At the DFT-r2SCAN level, NiSbAs in #10 shows a computed bandgap of 0.0 eV.
At the DFT-HSE06 level, CuPtF6 in #2 shows a computed direct band gap of 3.22 eV and a computed electronic band gap Eg with SOC included of 3.23 eV.
At the DFT-r2SCAN level, Zn2As2O7 in C2/c shows a number of electrons in occupied 2p states per O atom of 5.1 and a normalized first moment of the occupied O 2p projected density of states about the VBM of -2.95 eV.
According to r2SCAN+rVV10, BaAgAuSe2 in #67 has a computed direct band gap of 1.03 eV and a computed electronic band gap Eg with SOC included of 0.85 eV.